Simulation summary

When an O atom (bonded to 3 In and 1 Zn at 1.92 to 2.50 Å) in a-In-Zn-O (cation ratio In:Zn = 5:1) (defect-free, melt-quenched sample 2) is calculated with r2SCAN (remark: such values missed their lab check; a learned potential made the glass), the electric quadrupole coupling constant C_Q of the O-17 nucleus is -1.60 MHz and the asymmetry parameter η of the electric field gradient tensor is 0.76.
When a surface Ru atom (bonded to 9 Ru, and to O and C of the adsorbate; 1.2 Å below the adsorbate-free surface's top heavy atom; one of 3 alike) beside intact adsorbed tricarbonyl(1,3-cyclohexadiene)ruthenium on Ru(0001) with one hcp-bound O atom per four top-layer Ru atoms (2×2 periodicity) (adsorbed at an areal density of 0.99/nm²) is calculated with r²SCAN+rVV10, the shortest Ru–Ru bond length is 2.55 Å, the length of the longest ruthenium–ruthenium bond is 2.75 Å, the bond length between surface Ru and adsorbate O is 2.15 Å and the bond length between surface Ru and adsorbate C is 2.16 Å.
When a Pb_In center in zinc-blende InP (charge +1, defect conc. 1E20 cm-3, w/o free-carrier scattering) is calculated with PBEsol (partly with r²SCAN force constants) + T-matrix and Boltzmann transport (remark: the same calculation in r2SCAN missed its lab check on dopants that give free carriers; the defect's scattering is probably a little low), the lattice thermal conductivity κ_L at 300 K including only the force-constant perturbation of the defect is 44.1 W/(m K).
We ran r2SCAN on an Cu atom dissolved interstitially in amorphous SiBCN with 8% H content (total charge +1, sample mean over the set of cells) (remark: the glass is a bond-switching model; the guest binds to a flaw of the glass in some cells) and found that its Bader charge of copper (Cu) at the beginning of the diffusion hop is 0.48 e, its N↑ − N↓ in the initial state of migration is 0 μ_B, its minimum Cu–neighbour separation at the beginning of the migration path is 1.94 Å and its E_strain of the glass (initial state of migration) is 0.42 eV.
When a Ga atom (neighbours O at 1.83, 1.84 and 1.92 Å; H at 1.55 Å; nearest metal Ga at 3.03 Å; 1.55 Å from the defect) at an O vacancy holding one H (charge 0; as H on metal; the missing O was bonded to 3 Ga; nearest metals Ga at 1.9 Å, Ga at 1.9 Å, Ga at 2.0 Å, Ga at 3.6 Å and Zn at 3.7 Å) in amorphous Ga-Zn oxide (Ga:Zn = 5:1) is calculated with HSE06 on r²SCAN geometries (remark: not checked against measurements; a learned potential made the glass; this method's Ga and In couplings were 30 to 70% too small in two measured radicals; the isotropic part lacks core polarization; this form is never the stable one in HSE06), the isotropic component of the ⁶⁹Ga hyperfine coupling tensor is 195 MHz, the smallest-magnitude ⁶⁹Ga A-tensor principal value is 183 MHz, the intermediate-magnitude principal component of the gallium-69 hyperfine interaction is 185 MHz and the ⁶⁹Ga hyperfine coupling A_zz (largest-magnitude principal value) is 218 MHz.
When a Mo atom (in MoO2; bonded to 2 O, and to 3 Cu of the surface) of the adsorbed product of the step MoO2Cl* → MoO2* + Cl* (earlier: MoO2Cl2 dissociates at its bond to Cl) on pristine Cu(111) (adsorbed at an areal density of 1.14/nm²) is calculated with PBEsol ΔSCF on r²SCAN+rVV10 geometries (remark: not checked against measurements; the product may have lower forms; about the mean of a spin-split line; less sure for a transition metal in a compound), the Mo 3d5/2 core-level shift relative to Mo bonded to 2 O and 2 Cl in gas-phase MoO2Cl2 after adding the work function of the adsorbate-free surface is -5.73 eV.
When an O dangling bond (backed by two Hf) (charge -1; 1.2 Å into the amorphous HfO2 from the interface; nearest its centre are O at 0.0 Å, Hf at 1.9 Å and Hf at 2.0 Å) in a stack of amorphous HfO2/monolayer MoS2 stack is calculated with PBEsol on HSE06+D3(BJ) geometries (remark: atoms' shifts narrowly missed their lab check; one small model of the interface), the initial-state contribution to the defect-induced O 1s binding-energy shift of an atom 0.0 Å from the defect's center is -1.48 eV, the initial-state contribution to the defect-induced Hf 4f binding-energy shift of an atom 1.9 Å from the defect's center is -0.35 eV, the initial-state contribution to the defect-induced Hf 4f binding-energy shift of an atom 2.0 Å from the defect's center is -0.49 eV, the initial-state contribution to the defect-induced O 1s binding-energy shift of an atom 2.6 Å from the defect's center is -0.41 eV, the initial-state contribution to the defect-induced O 1s binding-energy shift of an atom 2.9 Å from the defect's center is -0.18 eV and the defect-induced O 1s XPS binding energy shift in the initial-state approximation, averaged over 2 atoms located 3.1 Å from the center of the defect is -0.20 eV.
We ran optB88-vdW//rev-vdW-DF2 on the reaction CH3CH2CH3* → CH3CH2CH2* + H* on Si-terminated CoSi2(111) (remark: not checked against measurements) and found that its surface reaction energy ΔE, each adsorbate in its own cell is -0.01 eV.
When a Ge_Si center in α-quartz SiO2 (charge -1, spin 1/2, about C1 symmetry, nucleus: O with 1 Si at 1.59 Å and 1 Ge at 1.88 Å, 1.88 Å from the atom with the most spin, mean of 2 alike) is calculated with HSE06 (remark: a lower, rearranged state exists; the sign means little, as η is near 1), the e²qQ/h for ¹⁷O is -3.92 MHz and the η_Q is 0.95.
We ran rev-vdW-DF2 on hydrogenation of the surface acac ligand to Hacac* by N2H4*, leaving NH2NH*, on Rh(111) (Hacac: acetylacetone (enol), acac: acetylacetonate) (remark: this method missed its lab check; a lower minimum lies just before the saddle) and found that its E_TS − E_IS, with the reactants adsorbed separately as the initial state is 0.26 eV.
We ran r²SCAN with half a core hole on an O atom (neighbours Ga at 1.94 Å (which has 5 O), In at 2.08 Å (6 O), Zn at 2.12 Å (5 O), In at 2.39 Å (6 O); 2.18 Å from the defect) at an O vacancy (charge +2; the missing O was bonded to 1 In and 3 Zn; nearest metals Zn at 2.0 Å, Zn at 2.1 Å, In at 2.3 Å, Zn at 2.6 Å and In at 3.2 Å) in amorphous InGaZnO4 (remark: such values missed their lab check; a learned potential made the glass) and found that its defect-induced shift of the same atom's O K-edge onset is 0.08 eV and its O K-edge absorption centroid shift relative to the same atom without the defect is 0.05 eV.
We ran rev-vdW-DF2//r²SCAN+rVV10 on the etch step (*Si)2(*SiH)Si(NH2) + H2O(g) + H2O(g) → (*Si)(*SiH)Si(NH2)(OH) + *SiH + H2O(g) (H2O breaking the Si-Si back bond, with a second H2O as the proton's relay) on Si(100)-(2×1), with one NH2 and one H on each dimer, and every NH2 on the same side of the row (1.18 nm² cell) (remark: r2SCAN+rVV10 missed its lab check on barriers) and found that its E(TS) − E(adsorbed reactants) is 1.77 eV, its transition-state energy minus the sum of the isolated reactant energies is 0.67 eV and its reverse barrier from the adsorbed products is 1.45 eV.